Q: What does DFT-HSE06 give for the Ba7Zr(BO3)6(11-20) surface (space group R-3) (outermost layer a half-occupied layer of Ba2O2, subsurface Ba, from the bulk band edges)?
A: The conduction band minimum below the vacuum level is -1.1 eV.

Task: estimate the r2SCAN+rVV10 result for the uranyl dihydroxide(001) surface (space group Cmce) (outermost layer OH, subsurface O, from the bulk band edges).
Answer: ionization potential 7.3 eV

Q: What does r2SCAN with HSE06 band edges give for a native Li interstitial (Li_i) in lithium caesium sulphate (space group Pnma) (optimal growth conditions for forming the defect) (remark: further charges may be stable; The perfect crystal gains by a distortion that a defect or a carrier set off in another calculation, so it is probably unstable at 0 K, and these numbers are for the undistorted form)?
A: The ΔHf (EF = E_VBM + Eg/2) is 0.66 eV.

Q: What does DFT-r2SCAN give for hole self-trapping in MgZn2S3 (space group Imm2) (remark: no self-trapped carrier was found)?
A: The self-trapping energy is 0.00 eV.

Q: What does DFT-r2SCAN give for the Sr2SnS5(100) surface (space group P21212) (outermost layer a half-occupied layer of Sr2S2, subsurface S)?
A: The surface energy σ is 0.7 J/m².

Q: What does DFT-r2SCAN give for the (001) surface of Ga2VO4 (space group Imma) (ending in 2 O over 2 V and, on the other side, ending in Ga over Ga2O4)?
A: The average surface energy of the two slab faces is 0.96 J/m² and the tensile surface stress averaged over both faces and all in-plane directions is 1.3 N/m.

Task: estimate the DFT-r2SCAN result for the (013) surface of Ag2PdO2 (space group Immm) (ending in O over Ag).
Answer: Δz of surface O (positive away from the slab center) -0.33 Å

Task: estimate the r2SCAN on a learned potential's paths result for Cu_i diffusion in chalcopyrite copper indium disulfide (ion charge: 1, path: the easiest).
Answer: migration barrier Em 0.06 eV

Q: What does DFT-HSE06 give for the (10-17) surface of MgCdO2 (space group R-3m) (ending in half a plane of O over Cd, from the bulk band edges)?
A: The ionization potential is 6.2 eV.

Task: estimate the r2SCAN+rVV10 with HSE06 band edges result for Zn(NH3)CO3 (space group Pna21) (remark: only lower bounds).
Answer: p-type doping limit above the VBM 1.73 eV and n-type doping limit (E_CBM − EF) 1.57 eV

Task: estimate the r2SCAN+rVV10 with HSE06 band edges result for a N dopant on an O site (N_O) in LiTlHPO3 (space group C2) (Wyckoff position 4c at (0.15, 0.56, 0.59), chemical potentials set by the host's decomposition phases) (remark: further charges may be stable).
Answer: ΔEf(q = +1) with the Fermi energy at the VBM 2.32 eV, ΔEf(q = 0) with the Fermi energy at the VBM 3.57 eV and ΔEf(q = -1) with the Fermi energy at the VBM 5.45 eV

Task: estimate the DFT-r2SCAN result for Pt_i diffusion in ordered zinc-blende In0.5Ga0.5As (charge state +1, unpaired electrons: 1) (remark: The search reached its limit of time before it had tried every likely hop, so a lower path is likelier than usual).
Answer: energy barrier E_mig for migration at least along [1 -1 0] 0.74 eV